## SrAlB$_3$O$_6$F$_2$ [P2$_1$/c]
r²SCAN results
electron occupation of the 2p subshell per fluorine atom: 5.7
band center ε_2p − E$_{VBM}$ of occupied F states: -2.33 eV

## TaRh4Pt2 [P1]
r²SCAN results
average Bader charge of Ta: 1.71 e
average Bader charge of Rh: -0.15 e
average Bader charge of Pt: -0.56 e

## Gd$_2$IrPb [P4/mmm]
r²SCAN results
distance between the nearest gadolinium and iridium atoms: 2.98 angstrom
Pb–Pb nearest-neighbor distance: 3.43 angstrom

## Y$_3$Ag$_4$InS$_8$ [R-3m]
r2SCAN+rVV10 results
mean atomic volume: 20.8 Å^3/atom